Computed values

| Formula | Symmetry | Case | Functional | Result |
|---|---|---|---|---|
| Si<sub>3</sub>O<sub>6</sub>Br | C2/m | - | DFT (r2SCAN) | calculated energy gap 1.86 eV |
| Ge<sub>2</sub>WO<sub>5</sub> | Pbcn | - | DFT (r2SCAN) | magnetic moment 0.00 μB per atom |
| MnAcN<sub>2</sub> | Cmce | - | DFT (r2SCAN) | ΔE<sub>f</sub> -1.01 eV per atom |
| Sb<sub>2</sub>As<sub>2</sub>Se<sub>3</sub> | R-3m | start: HSE06 | G0W0 from HSE06 with spin-orbit coupling | G0W0 class margin 0.85 eV; signed inversion gap at the G0W0 level (negative when bands are inverted) -1.08 eV; lasting inversion energy from one-shot GW -0.85 eV |